{"formula": "NbTeSe", "sg": "R3m", "xc": "r2SCAN, for the best-conducting or the mean polarisation", "photon energy at which transitions between bands give an ε2 of 1 for the best-conducting or the mean polarisation [eV]": 0.62}